| Formula | Space group | Case | Method | Remark | Result |
|---|---|---|---|---|---|
| diamond cubic Si | Fd-3m | C on Si's site next to Pt on Si's site, charge -1, Cs but nearly C3v symmetry, local vibrational mode: the highest of 2 | HSE06 at r2SCAN's lattice | - | harmonic wavenumber (64-site cell, one k-point) 688 cm-1 |
| amorphous SiO₂ surface with 4.1 OH groups per nm² | - | band of the antisymmetric C-H stretch of CH3 bonded to N (the 2nd highest in wavenumber of 3 such; one mode per cell) at the reacting site after the step O-H* + O-Hf(C5H5)(NMe2)2* → (O)2Hf(C5H5)(NMe2)* + HNMe2 (earlier: HfCp(NMe2)3 binds at O-H and loses NMe2 as HNMe2), A_cell = 1.5 nm² | r2SCAN+rVV10 | such values missed their lab check in r2SCAN+rVV10; one small patch, and a learned potential made the glass; the product may have lower forms | harmonic wavenumber 3064 cm-1; anharmonic wavenumber (Morse estimate) 2928 cm-1; harmonic wavenumber with D in place of H 2269 cm-1 |
| OH-covered monoclinic HfO₂(1̄11) (2.3 terminal OH nm⁻², 2.3 bridging OH nm⁻²) | - | gain peak (mostly the symmetric C-H stretch of CH3 bonded to O; the lower in wavenumber of 2 such) in the infrared difference spectrum (after less before, reacting groups only, field normal to the surface, 20 cm-1 line width) of the step O-H* + Hf(OMe)4 → O-Hf(OMe)3* + MeOH, A_cell = 1.3 nm² | r2SCAN+rVV10 | such values missed their lab check in r2SCAN+rVV10; the product may have lower forms | harmonic wavenumber 2971 cm-1 |
| H-terminated 4H-SiC(0001) (one H per surface Si atom) | - | band of the symmetric C-H stretch of CH3 bonded to Si (3 modes per cell) at the reacting site after the step Si-H* + SiMe3(NMe2) → Si-SiMe3* + HNMe2, A_cell = 1.0 nm² | DFT (PBEsol) | the product may have lower forms | harmonic wavenumber (intensity-weighted mean) 2941 cm-1 |
| (0001) surface of β-Si₃N₄ bearing 6.0 NH₂ and 6.0 NH per square nanometer | - | band of the wag of NH2 bonded to two Si (one mode per cell) at the reacting site after the step N-H* + MoF6 → N-MoF5* + HF, A_cell = 1.5 nm² | rev-vdW-DF2 | such values missed their lab check in r2SCAN+rVV10; the product may have lower forms | harmonic wavenumber 1235 cm-1 |